Q: What does r2SCAN+rVV10 give for the band of the skeletal bend at N bonded to two C and Hf (mixed with the skeletal bend at Hf bonded to five C, two N and Si; motion of the slab's own bonds; 2 modes per cell) at the reacting site after the step Si-H* + HfCp(NMe2)3 → Si-Hf(C5H5)(NMe2)2* + HNMe2 on H/Si(100)-(2×1) at 1 ML coverage (one H on each dimerized Si) (A_cell = 1.2 nm²) (remark: not checked against measurements; this method's intensities are noisy on Si and Ge, and weak ones by twofold or more; the product may have lower forms; less sure, as it couples to atoms that were held)?
A: The infrared intensity per cell for polarization perpendicular to the surface is 2.7 km/mol.

Task: estimate the B2GP-PLYP-D3(BJ)//ωB97X-D3(BJ) result for ion-pair production in the gas phase (e + W(CO)₄(N₂) → CO⁺ + W(CO)₃(N₂)⁻ + e) (remark: not checked against measurements).
Answer: minimum energy thermochemically required for the reaction at 0 K 14.29 eV

Q: What does r²SCAN give for an O atom (neighbours Zn at 2.03 Å (which has 4 O), Zn at 2.03 Å (4 O), In at 2.15 Å (5 O), In at 2.15 Å (4 O); 3.0 Å from the defect) at an O vacancy (charge +1; the missing O was bonded to 3 In and 1 Zn; nearest metals In at 2.3 Å, Zn at 2.5 Å, In at 2.5 Å, In at 2.6 Å and In at 3.0 Å) in amorphous phase of In-Ga-Zn-O with 1:3:6 cation stoichiometry (remark: a learned potential made the glass; it may ionize in a larger cell; this form is never the stable one in HSE06)?
A: The atomic s spin population ρs in the PAW sphere is 0.014 electrons and the p contribution to the atom's net spin in its projector augmented-wave (PAW) sphere is 0.056 electrons.

Q: What does detailed balance with unit sticking on RPBE//rev-vdW-DF2 give for AlHCl₂* on Al/Sc-terminated Al₃Sc(111) (remark: the same calculation in rev-vdW-DF2 missed its lab check on binding energies)?
A: The log10(kd/s⁻¹) for desorption at 200 °C is 6.3, the log10(kd/s⁻¹) for desorption at 300 °C is 8.0 and the log10(kd/s⁻¹) for desorption at 400 °C is 9.2.

Task: estimate the DLPNO-CCSD(T)/CBS//B3LYP-D4 plus ωB97M-V/SMD solvation with no outer waters result for the exchange equilibrium [WO₂(HPO₄)(OH)₂(H₂O)]^2- + H₃PO₄ <=> [WO₂(HPO₄)(H₂PO₄)(OH)(H₂O)]^2- + H₂O in aqueous medium (ligand, in any protonation state: phosphate) (remark: not checked against measurements, and ωB97M-V/SMD's mean absolute error on binding constants is 8.1 log units).
Answer: log10(Keq) at T = 25 °C 10.0

Task: estimate the r²SCAN result for Be12 Nb1 (I4/mmm) (r2SCAN-relaxed structure).
Answer: resistivity–mean free path product for transport along a, constant-λ approximation 20.4 ×10⁻¹⁶ Ω m², resistivity–mean free path product for transport along c, constant-λ approximation 11.1 ×10⁻¹⁶ Ω m² and ratio λ/⟨σ⟩ of mean free path to direction-averaged conductivity (constant λ) 15.9 ×10⁻¹⁶ Ω m²

Q: What does r²SCAN give for an O atom (bonded to 1 In, 1 Ga and 2 Zn; 3.57 Å from the defect) at interstitial H (charge -1; as H on metal; nearest metals Zn at 1.7 Å, Zn at 1.7 Å, Ga at 2.8 Å, Zn at 3.4 Å and Ga at 3.5 Å) in amorphous InGaZnO4 (remark: such values missed their lab check; a learned potential made the glass; usually not the lowest form at this charge; includes a lasting rearrangement of the glass)?
A: The ¹⁷O C_Q is 2.93 MHz and the electric field gradient asymmetry parameter is 0.72.

Q: What does r2SCAN-D4//ωB97X-D3(BJ) give for the loss of one Fe atom from Fe(PF₃) to give PF₃ in the gas phase (remark: not checked against measurements; a ground state's spin is unsure)?
A: The dissociation energy at 0 K is 0.79 eV.

Task: estimate the r²SCAN result for the Cl-for-O substitution in amorphous In-Ga oxide with 3 In to every 1 Ga (charge -1, as a chloride ion, with two electrons trapped near it, with Cl bonded to In at 2.61 Å, In at 2.77 Å, In at 2.80 Å) (remark: a learned potential made the glass; in a larger cell the conduction band may take its electrons).
Answer: ω_max of the defect (harmonic, host fixed) 274 cm-1 and QTAIM charge of that Cl atom -0.71 e

Task: estimate the HSE06 on r2SCAN geometries result for a Ga atom (bonded to 4 O; 2.82 Å from the defect) at interstitial H (charge -1; as a hydroxyl; nearest metals Zn at 2.4 Å, Zn at 2.4 Å, Ga at 2.5 Å, Zn at 2.6 Å and Ga at 2.8 Å) in amorphous phase of In-Ga-Zn-O with 4:2:3 cation stoichiometry (remark: such values missed their lab check; a learned potential made the glass; it may ionize in a larger cell; metals trap two of the electrons, and in HSE06 such forms are almost never as stable as charge +1).
Answer: ⁷¹Ga NMR quadrupolar coupling parameter C_Q -18.5 MHz

Q: What does rev-vdW-DF2 give for MeCN adsorbed on bare Cu(111) (coverage 1.14 per nm², intact) (remark: the same calculation in r2SCAN+rVV10 missed its lab check)?
A: The E_ads (negative for stable adsorption) is -0.48 eV.

Q: What does r2SCAN+rVV10 give for W_Te defect in a free-standing 2H-WTe₂ monolayer (remark: not checked against measurements)?
A: The formation energy when neutral (from bcc W and solid Te) is 4.81 eV.

Task: estimate the HISS result for a Ga dangling bond (backed by three N) with added F near the interface of Al2SiO5 on GaN(0001) (interface 1 (Al₂SiO₅ on Ga-polar GaN(0001)), 0.8 Å into the GaN) (remark: one site in one model; shallow levels aren't counted; a lower structure may be missing; the passivant also bonds to other atoms).
Answer: q (E_VBM ≤ EF ≤ E_CBM, GaN) 0.00 e

Task: estimate the PBEsol result for the Ni vacancy on Al-terminated D513 Ni2Al3(0001) (without reconstruction, thermodynamically most stable termination) (remark: not checked against measurements; this ideal face wouldn't be stable in equilibrium).
Answer: effective formation energy at 300 °C relative to the stoichiometric bulk crystal 0.41 eV

Task: estimate the HSE06 result for interstitial H near the interface of SiO2 on Si(001) (model 2) (7.3 Å into the Si from interface 1, bonded to 2 Si at charge +1, bonded to 1 Si at charge -1, Fermi level at the VBM of Si, against H2 molecules) (remark: one site in one model; its depth differs with its charge; not checked against measurements).
Answer: defect formation energy in charge state -1 2.45 eV

Q: What does HISS give for the Fᵢ defect in Ga1 N1 (N↑ − N↓ equivalent to 0 μB at q = +1 and 1 μB at q = 0) (remark: a lower electronic state was found; one charge is never the lowest (negative U); such values missed their lab check)?
A: The lattice relaxation energy in charge state +1, starting from the relaxed structure of charge state 0 is 2.08 eV.